Computed values

crystal & symmetry & theory & lowest optical-branch frequency at the BZ center (negative for an imaginary mode) [1/cm] & birefringence (n$_{e}$ − n$_{o}$) \\
\hline
Zn$_{4}$Te$_{3}$Se & P$\bar{4}$3m & PBEsol & 52.79 & 0.000 \\